r²SCAN+rVV10 predicts that a free-standing (001) film of 6 cation layers cut from polar orthorhombic (Pca21) ZrO2 (polar axis c, at +3% biaxial strain, with 1 × (OH⁻ added on the positive face and H⁺ added on the negative face) per 28 Å² cell) (remark: not checked against measurements) has an in-plane stress along the cell's 5.21 Å edge (of the equally strained bulk crystal, positive if tensile) of 11.94 GPa, an in-plane stress perpendicular to the cell's 5.21 Å edge (of the equally strained bulk crystal, positive if tensile) of 10.05 GPa and an in-plane shear stress magnitude along the cell's 5.21 Å edge (of the equally strained bulk crystal) of 0.01 GPa.